At the optB88-vdW//r2SCAN+rVV10 level, the reaction MoF6 → MoF5* + F* on hydroxyl-covered ($\bar{1}$11) face of monoclinic-phase HfO$_{2}$ with 2.3 singly coordinated and 2.3 bridging OH species per nm² (1.31 nm² cell) (remark: not checked against measurements; other bonds change too) shows a reaction energy from the separated reactants to the adsorbed products of -2.05 eV.
According to transition-state theory on rev-vdW-DF2//r2SCAN+rVV10, the reaction Ru(EtCp)2 → C14H17Ru* + H* (by C-H scission, on the surface's metal atoms; Ru(EtCp)2 = bis(ethylcyclopentadienyl)ruthenium) at a full inhibitor layer of (dimethylamino)trimethylsilane (bound by SiMe3(NMe2) → SiC5H14N* + ½ H2; 2.0 per nm²) on bare tetragonal W$_{2}$N(001) (β-Mo$_{2}$N structure type) (1.46 nm² cell, gas at 10 Pa) (remark: not checked against measurements; assumes that the H is carried off; its electronic state is in doubt; the slab has a lower form; the top may be a constrained point on the way into the layer; with estimated vibrations) has a common logarithm of the net per-site reaction rate in s⁻¹ at 150 °C, competition from other reactions ignored of -9.3, a common logarithm of the net per-site reaction rate in s⁻¹ at 250 °C, competition from other reactions ignored of -8.0 and a common logarithm of the net per-site reaction rate in s⁻¹ at 350 °C, competition from other reactions ignored of -7.1.
At the r2SCAN+rVV10 level, H2 adsorbed on amorphous MoO3 with 4.1 OH per nm² (a model of molybdenum's native oxide), carrying the product of Ru(cymene)(chd) → Ru(cymene)* + chd (1.46 nm² cell) (remark: includes a rearrangement of the surface; one patch of a glass that a learned potential made; the precursor's own reaction is doubtful) shows an adsorption-induced dipole moment per cell, positive if its positive end points away from the surface of 0.14 e Å, a shift in the adsorption energy due to zero-point vibrations of 0.15 eV and a molar entropy of adsorption (harmonic) at 250 °C and 1 bar of -119 J/(mol K).
According to transition-state theory on HSE06-D3(BJ)//r2SCAN+rVV10, Mo(CO)6 adsorbed on a full inhibitor layer of trimethoxy(phenyl)silane (bound by SiPh(OMe)3 + H* → SiC8H11O2* + CH4O; 1.8 per nm²) on amorphous Al$_{2}$O$_{3}$ surface with an OH density of 7.2 nm⁻² (1.11 nm² cell, gas at 10 Pa) (remark: not checked against measurements; one patch of a glass that a learned potential made; the slab has a lower form; with estimated vibrations) has a log10 of the fractional coverage of physisorbed or chemisorbed intact molecules in equilibrium with the gas at 250 °C, not counting reactions of -7.4.
According to rev-vdW-DF2//r2SCAN+rVV10, the reaction Hf(NMe2)4 → Hf(NMe2)3* + NMe2* (Hf(NMe2)4 = tetrakis(dimethylamido)hafnium) at a full inhibitor layer of aniline (bound by aniline → C6H6N* + ½ H2; 3.9 per nm²) on bare Cu(100) (1.01 nm² cell) (remark: not checked against measurements; a higher saddle may lie on the way; a lower path may exist; an unconfirmed saddle; the inhibitors move aside, over an unknown barrier) has a ΔE$_{TS}$ (vs. separated reactants) of 2.31 eV and an activation barrier from the adsorbed state of 2.99 eV.
At the r2SCAN+rVV10 level, MoCl5 adsorbed on a full inhibitor layer of butanal (bound by butanal → C4H7O* + ½ H2; 6.1 per nm²) on Co (0001), bare (1.47 nm² cell) (remark: not checked against measurements; the adsorbed precursor is ionized, so this holds only at about one per cell) shows a molecular adsorption energy (negative if bound) of -1.22 eV.
According to transition-state theory on optB88-vdW//r2SCAN+rVV10, tetrakis(dimethylamido)hafnium adsorbed on a full inhibitor layer of 1-octanethiol (bound by OctSH → C8H17S* + ½ H2; 5.7 per nm²) on Ru (0001), bare (1.57 nm² cell, gas at 10 Pa) (remark: not checked against measurements; with estimated vibrations) has a log10 of the fractional coverage of physisorbed or chemisorbed intact molecules in equilibrium with the gas at 250 °C, not counting reactions of -9.3.
At the RPBE//r2SCAN+rVV10 level, an inhibitor layer of 3-hexyne (bound by hexyne → C6H10*) on disordered RuO2 layer on Ru(0001), with 3.8 OH per nm² (a model of ruthenium's native oxide) (1.57 nm² cell) (remark: r2SCAN+rVV10 missed its lab check on layers' densities and losses; its electronic state is in doubt; one more molecule would fit; one patch of a glass that a learned potential made) shows a reaction energy per added molecule from 0 to 0.6 per nm² of -1.93 eV.
According to rev-vdW-DF2//r2SCAN+rVV10, the reaction Si-H* + MoOCl4 → Si-Cl* + MoHOCl3 on Si(100)-(2×1):NH$_{2}$,H (one pair per dimer, NH$_{2}$ confined to one side of the dimer row) (1.18 nm² cell) (remark: not checked against measurements) has a reaction energy from the separated reactants to the adsorbed products of -0.87 eV, a ΔE$_{rxn}$ (separated reactants → separated products) of -0.33 eV and an energy cost of desorbing the volatile by-product of 0.54 eV.
At the transition-state theory on optB88-vdW//r2SCAN+rVV10 level, the reaction MoCl5 → MoCl5* (between the inhibitors) at a full inhibitor layer of CF3C2H4SH (bound by CF3C2H4SH → C3H4SF3* + ½ H2; 6.1 per nm²), less one molecule per cell, on W (110), bare (1.48 nm² cell, gas at 10 Pa) (remark: not checked against measurements; from a constrained structure, not a true saddle; the inhibitors move aside, over an unknown barrier; the reference layer relaxed to a lower form; the top may be a constrained point on the way into the layer; with estimated vibrations) shows a common logarithm of the net per-site reaction rate in s⁻¹ at 250 °C, competition from other reactions ignored of -11.4, a common logarithm of the net per-site reaction rate in s⁻¹ at 400 °C, competition from other reactions ignored of -9.1 and a common logarithm of the net per-site reaction rate in s⁻¹ at 550 °C, competition from other reactions ignored of -7.7.
At the transition-state theory on rev-vdW-DF2//r2SCAN+rVV10 level, tetrakis(ethylmethylamido)hafnium adsorbed on α-cristobalite SiO2(101) with 4.9 Cl per nm² (1.63 nm² cell, gas at 10 Pa) (remark: not checked against measurements) shows a log10 of the fractional coverage of physisorbed or chemisorbed intact molecules in equilibrium with the gas at 250 °C, not counting reactions of -10.1.
At the transition-state theory on optB88-vdW//r2SCAN+rVV10 level, the reaction [C4H9O3P]H* + Ru(EtCp)2 → [C4H9O3P]Ru(EtCp)* + EtCpH (Ru(EtCp)2 = bis(ethylcyclopentadienyl)ruthenium) at a full inhibitor layer of butylphosphonic acid (bound by BuPO3H2 → PC4H10O3* + H*; 2.8 per nm²) on wurtzite CoO(0001) with 5.7 bridging OH per nm² (a model of cobalt's native oxide) (1.40 nm² cell, gas at 10 Pa) (remark: not checked against measurements; the separated products may be too high; this method nearly closes the oxide's gap; with estimated vibrations) shows an Arrhenius activation energy for desorption of the gaseous product at 250 °C of 1.63 eV and a log10(k$_{des}$/s⁻¹) of the gaseous product at 250 °C of 3.3.